Computed values

In experiments on Ni0.75Pt0.25 (alloy), the saturation moment per atom is 0.44 μB. When Ni₃Pt (C2/m, No. 12) is calculated with mBEEF, the net magnetic moment μ is 0.66 μ_B/atom.

When an As_P center in NiHf₂P (P-1, No. 2) (1 of 8 replaced) is calculated with DFT (PBEsol), the N(E) within ~0.4 eV of EF is 0.648 states/eV per atom.

We ran HSE06 hybrid DFT on the (11-20) surface of TaNiCu (P-6m2) (6.2 Å film) and found that its vacuum work function is 4.81 eV.

We ran DFT (PBEsol) on an O_N center in a sheet of zirconium nitride chloride (1 of 8 replaced) (remark: doubtful) and found that its total spin magnetic moment of the cell is 0.333 Bohr magnetons and its largest atomic spin magnetic moment is 0.023 Bohr magnetons.

When HfWTe₃S (Cm, No. 8) is calculated with r2SCAN+rVV10, the N(E) within ~0.4 eV of EF is 0.549 states/eV per atom, the G_Hill is 18.96 GPa, the Young's modulus (Voigt–Reuss–Hill average) is 47.54 GPa and the Poisson's ratio (Voigt–Reuss–Hill average) is 0.254.

We ran DFT (PBEsol) on a C_P center in Y₆SbP₂Se₃ (P-1, No. 2) (1 of 6 replaced) and found that its substitution energy is 2.70 eV.

We ran DFT (PBEsol) on a neutral Ag vacancy in Au5Ag4 (I4/mmm) (27-atom cell, Au-rich) and found that its ΔEf is 0.64 eV.

We ran MACE-MPA-0 (machine-learned potential) on Mg8CuAuO10 (P4/m) (remark: doubtful: the cell and its end members may not have kept one structure) and found that its formation energy referenced to the I4/m phases of Mg₄CuO₅ and Mg₄AuO₅ is 11.04 meV per atom.

We ran PET-OMat-S (machine-learned potential) on the (110) surface of Co3In2O8 (C2/m) (9.9 Å film) and found that its γ_surf is 1.01 J m⁻².

When K3Sb2 (C2/c) is calculated with PET-OMAD-S (machine-learned potential), the lowest zone-centre optic mode frequency (negative when imaginary) is 36.14 1/cm.

When a Bi_Ge center in InSrGeH (P3m1, No. 156) (1 of 9 replaced) is calculated with mBEEF, the theoretical largest energy gap near the Fermi level is 0.429 eV and the theoretical energy gap between occupied and unoccupied states is 0.000 eV.

We ran HSE06 hybrid DFT on an As_Se center (next to 1 Cd and 3 Hg) in Hg₂Cd₂Se₃Te (P3m1, No. 156) (1 of 12 replaced) and found that its theoretical largest energy gap near the Fermi level is 0.233 eV and its theoretical energy gap between occupied and unoccupied states is 0.000 eV.

We ran rVV10 on a two-dimensional structure of ordered Cd₀.₅Hg₀.₅Te (P2₁/c, No. 14) (2-layer) and found that its theoretical Eg is 0.78 eV.

We ran HSE06 hybrid DFT on ordered Zr₀.₇₅Ti₀.₂₅Pd₃ (P-3m1, No. 164) and found that its E_form is -0.94 eV atom⁻¹.

We ran r2SCAN meta-GGA on a neutral Hᵢ center in PbFeSr₂O₆ (P2₁/c, No. 14) (40-atom simulation cell) (remark: not the ground state) and found that its N(E) within ~0.4 eV of EF is 0.103 states/eV per atom, its spin polarization P close to the Fermi level is 91.08 %, its total spin magnetic moment of the cell is 17 Bohr magnetons and its largest atomic spin magnetic moment is 3.693 Bohr magnetons.

When zinc metagermanate (Pnma, No. 62) is calculated with DFT-LDA (remark: doubtful: it includes the strain energy of another functional's geometry), the E_form is -1.83 eV atom⁻¹.

We ran r2SCAN meta-GGA on a two-dimensional structure of MoCu₂Br₆ and found that its largest atomic spin magnetic moment is 2.042 Bohr magnetons.

When a neutral La vacancy (14-fold site) in La5Ag2In (I4/mcm) (32-atom cell, from the pure elements) is calculated with HSE06 hybrid DFT (remark: doubtful: it includes the strain energy of another functional's geometry), the ΔEf is 1.29 eV.

We ran DFT-LDA on AlGaSeS (P3m1, No. 156) and found that its E_form is -0.77 eV atom⁻¹.

When Zn₂Cd₄MgTe₇ (Imm2, No. 44) is calculated with HSE06 hybrid DFT, the lattice parameter a is 4.531 angstrom, the unit-cell edge length b is 4.534 angstrom and the c is 45.29 angstrom.

We ran r2SCAN meta-GGA on the (11-20) surface of NiB4 (R-3m) (7.2 Å film) and found that its N(E) within ~0.2 eV of EF is 0.156 states/eV per atom.

We ran r2SCAN+rVV10 on Cu₅Mg (C2/m, No. 12) and found that its theoretical Eg is 0.00 eV.

We ran DFT (PBEsol) on LiMgPdSn-type SnCoFeTi (remark: without LO-TO splitting) and found that its highest-frequency Γ mode without LO–TO splitting is 234 1/cm.

When Ru₆TiTa (Pmm2, No. 25) is calculated with BEEF-vdW, the theoretical Eg is 0.00 eV.

When a Cd_Au center in AgAuF₆ (R-3, No. 148) (1 of 4 replaced) is calculated with DFT (PBEsol), the lattice parameter a is 5.588 angstrom, the c is 14.45 angstrom, the mean dopant–neighbour distance over the 6 closest atoms is 2.180 angstrom and the ΔV_atom/V_atom is -2.925 %.

We ran MACE-MPA-0 (machine-learned potential) on La₂Sr₃BaO₆ (C2, No. 5) and found that its speed of sound (shear waves, polycrystal) is 2.700 km s⁻¹ and its Debye temperature ΘD from the average sound velocity is 335.5 K.

When In₂ZnLa₃ (P-3m1, No. 164) is calculated with DFT (PBEsol), the lowest zone-centre optic mode frequency (negative when imaginary) is 38.04 1/cm.

When the (101) surface of Nb5SiAs2 (I4/mcm) (11.4 Å film) is calculated with HSE06 hybrid DFT (remark: doubtful: it includes the strain energy of another functional's geometry), the γ_surf is 1.92 J m⁻².

We ran B3LYP on In₄Cu₄Se₅S₃ (Imm2, No. 44) and found that its theoretical Eg is 1.21 eV.

We ran HSE12s on the (010) surface of InGaNAs (Cm) (3.7 Å film) (remark: doubtful: this k-mesh is coarse for a metal) and found that its CBM depth below vacuum is 3.43 eV.

We ran r2SCAN meta-GGA on the (11-20) surface plane of Ti₄C₂GeSn (P-6m2, No. 187) (d_slab = 7.8 Å) and found that its theoretical Eg is 0.00 eV.

We ran N12 on a Ga_Al center (site 4 of 4) in Al₇Ni₄Pt₃ (P4/mmm, No. 123) (3.57% Ga doping) and found that its N(E) within ~0.4 eV of EF is 0.385 states/eV per atom.